DFT results

[optB86b-vdW] PdPtI4 (space group P4_2/m): crystal density = 6.52 g cm⁻³, ΔE vs. competing phases = 79 meV atom⁻¹
[r2SCAN+rVV10] CrVO3 (space group P1): cell volume per atom = 9.7 Å³/atom
[a learned potential, quasi-harmonic to first order, on a structure that the potential relaxed and DFT didn't] B2 HfOs: coefficient of linear thermal expansion parallel to c at 300 K (machine learning force field) = 5.3 10⁻⁶/K
[PBE] CaLaAsTe (space group P3m1): crystal density = 4.95 g cm⁻³, ΔE vs. competing phases = 160 meV atom⁻¹, cohesive energy Ec = 4.33 eV/atom
[PBE] AlBO3 (aluminum orthoborate) (space group C2/c): crystal density = 3.70 g cm⁻³, ΔE vs. competing phases = 78 meV atom⁻¹, cohesive energy Ec = 6.45 eV/atom
[HSE06] Ag2Se (silver selenide) (space group Cmc2_1): calculated energy gap = 0.89 eV; vs measured: Ag2Se (P212121): band gap = 0.07 eV (approximate)
[PBE] Cs2Cu2TiS4 (space group P4_2/mcm): cell volume per atom = 25.4 Å³/atom
[RPBE] Ba2SrV2O8 (space group R-3m), compare: mixture: DFT-RPBE band gap energy Eg = 3.65 eV